[rev-vdW-DF2] reaction Ru(Me-amd)2(CO)2* + H* → Ru(Me-amd)(CO)2* + HMe-amd* on Ru(0001) precovered with 5.0 H per nm², 1.59 nm² cell, HMe-amd: N,N'-dimethylacetamidine, Me-amd: N,N'-dimethylacetamidinate (remark: this method missed its lab check on clean surfaces' barriers; the saddle has no imaginary mode on a rigid slab; the search may have missed a lower arrangement of the layer; the barrier may be too low, as DFT didn't follow the whole path; DFT didn't follow the whole path): activation barrier from the separately adsorbed reactants = 0.74 eV
[RPBE//rev-vdW-DF2] elementary step cyclo[C(CHCH)CHCHCHCHCH]* + O* -> cyclo[C(CCH)CHCHCHCHCH]* + OH* on the Mo(110) surface: activation barrier from the separately adsorbed reactants = 1.94 eV